DFT results

[DFT (r2SCAN)] amorphous indium-zinc oxide (2:1 In:Zn), metal with the most spin at an O vacancy holding one H (charge 0; with one electron trapped on metals) (remark: not checked against measurements; a learned potential made the glass; this method's Ga and In couplings were 30 to 70% too small in two measured radicals; the isotropic part lacks core polarization; such forms are almost never the stable ones; most sites may ionize in a larger cell; some sites aren't minima in HSE06): isotropic ¹¹⁵In hyperfine coupling (mean over 4 sites where that is In) = 3070 MHz, ¹¹⁵In contact hyperfine constant (min over sites where that atom is In, N = 4) = 2027 MHz, highest ¹¹⁵In Fermi contact hyperfine coupling over 4 sites where the metal in question is In = 4454 MHz, scatter (1σ) of the isotropic ¹¹⁵In hyperfine coupling (over 4 sites where that is In) = 1079 MHz
[rev-vdW-DF2] vacancy of B beside an adatom of H in free-standing monolayer h-BN (remark: not checked against measurements): pairing energy (positive = bound) for neutral defects = 5.06 eV
[hybrid DFT (HSE06)] beta-Si3N4 [P63/m], C on N's site next to P on Si's site, in its lowest form at each charge (remark: not checked against measurements): change in defect formation energy at -1.5% volumetric strain under hydrostatic deformation, charge state 0 = -1 meV, change in defect formation energy at +1.5% volumetric strain under hydrostatic deformation, charge state 0 = 0 meV, change in defect formation energy at -2% biaxial strain in the (001) plane for charge state 0 = -29 meV, change in defect formation energy at +2% biaxial strain in the (001) plane for charge state 0 = 23 meV, formation energy at -1% strain under [100] uniaxial stress relative to the unstrained crystal, charge state 0, energetically most favourable orientation = -47 meV, formation energy at +1% strain under [100] uniaxial stress relative to the unstrained crystal, charge state 0, energetically most favourable orientation = -21 meV
[PBEsol on HSE06 geometries] wurtzite GaN [P63mc], Ga on N's site, charge -1, spin 1/2, about Cs symmetry, nucleus: Ga with 3 N at 1.97 to 1.98 Å and 1 Ga at 2.20 Å, 2.2 Å from the atom with the most spin: ⁶⁹Ga nuclear quadrupole coupling eQV_zz/h = -24.3 MHz, site spin magnetisation (Voronoi-cell integration) = 0.018 electrons
[HSE06 on r2SCAN geometries] amorphous InGaZnO4 (cooled at 270 K/ps), O atom (bonded to 1 Ga and 3 Zn; 2.96 Å from the defect) at interstitial H (charge -1; as H on metal; nearest metals Zn at 1.6 Å, Ga at 2.4 Å, Ga at 2.6 Å, Zn at 3.3 Å and Zn at 3.4 Å) (remark: such values missed their lab check; a learned potential made the glass; usually not the lowest form at this charge; includes a lasting rearrangement of the glass): ¹⁷O NMR quadrupolar coupling parameter C_Q = -2.81 MHz
[RPBE on r2SCAN geometries] Mo atom occupying an Ta site in amorphous Ta4N, mean over sites (remark: not checked against measurements; a learned potential made the glass): substitutional energy with respect to bulk molybdenum and bulk tantalum = 0.26 eV
[hybrid DFT (HSE06)] Ga vacancy with extra H near the interface of a-Al2O3 deposited on a-InGaZnO4, 2.2 Å into the amorphous InGaZnO4 from interface 1 (remark: one site in one model; the passivant doesn't stay bonded at the defect; its depth differs with its charge): net spin polarization N↑ − N↓ in charge state +1 = 1 μ_B, d(H–O), shortest bond of the H atom, q = +1 = 0.961 Å, IAO charge of the H atom, charge state +1 = 0.39 e, largest atomic Hirshfeld spin population, on O, charge state +1 = 0.55 μ_B
[r2SCAN+rVV10] F-covered amorphous HfO2 (6.7 F atoms/nm²), reaction Hf* + 4 F* + 3 SiH4(g) → Hf vacancy + HfH3F(g) + 3 SiH3F(g) at a top Hf atom (originally bonded to 5 F and 1 O), 1.19 nm² cell (remark: this method missed its lab check on which materials etch; one patch of a glass that a learned potential made; the surface is metastable, as it has a lower form): overall reaction energy per atom removed = 7.84 eV
[r2SCAN+rVV10] Sc-Ta co-doped Pbcn ZrO2 (12.5 cat.% Sc, 12.5 cat.% Ta), stress-free, one quasi-random Zr24Sc4Ta4O64 cell (remark: not checked against measurements): pseudocubic lattice parameter, shortest axis = 4.949 Å, second-longest pseudocubic lattice parameter = 5.187 Å, longest pseudocubic lattice parameter = 5.668 Å
[hybrid DFT (HSE06)] alpha-quartz SiO2 [P3221], S on O's site, in its lowest form at each charge (remark: the supercell may bias an open shell's anisotropy; not checked against measurements): dE_f/dε_∥ ((001) biaxial strain, tension positive, charge state +1, E_F = E_VBM) = -39 meV/%, lowest slope of formation energy vs. tensile strain among defect orientations, uniaxial stress along [100], charge +1, Fermi level at the valence band maximum = -43 meV/%, upper limit over orientations of the formation energy vs. tensile strain slope, uniaxial stress along [100], charge +1, Fermi energy at the valence band edge = -2 meV/%
[HSE06-D3(BJ)//r2SCAN+rVV10] otherwise chlorine-covered, 2×1-reconstructed (001) surface of silicon, reaction SiCl4(g) → SiCl3* + Cl* (dissociative adsorption) at the two atoms of one dimer (bare Si and bare Si), 2.36 nm² cell (remark: not checked against measurements): adsorption energy E_ads of the reactant (negative = exothermic) = -0.64 eV, reaction energy relative to the separated reactants = -2.30 eV
[HSE06-D3//r2SCAN+rVV10] H2O on the (100)-(2×1) face of diamond with one H per dimer atom, coverage 0.99 per nm², intact (remark: not checked against measurements): electronic adsorption energy ΔE_ads, exothermic negative = -0.13 eV
[HISS] 4H-SiC [P63mc], complex of Ti incorporated on the Si sublattice and a C vacancy, on the hexagonal site of C and the quasi-cubic site of Si, net spin 1 μB at charge +1 and 0 μB at charge 0 (remark: the spin is unsure): ΔQ (+1/0) = 1.51 amu^½ Å, ΔR_max between charge states +1 and 0 = 0.12 Å
[RPBE//rev-vdW-DF2] CHCHCH adsorbed on the Al/Ni termination of NiAl(110) (remark: the same calculation in rev-vdW-DF2 missed its lab check): formation energy relative to CH4(g) and H2(g) = 4.88 eV
[DFT (LDA)] Al0.67Sc0.33N in the zinc blende structure with beryllium occupying 6.25% of the cation sites and compensating vacancies at 2.08% of the nitrogen sites, stress-free, one quasi-random Al29Sc16Be3N47 cell (remark: not checked against measurements): a-axis lattice parameter = 4.471 Å
[DD-RSH-CAM] diamond-cubic Ge, Fe interstitial (remark: a lower state may be missing; a charge may not be stable; a further charge may be stable; this method missed its lab check): maximum stable charge state, q_max = 2 e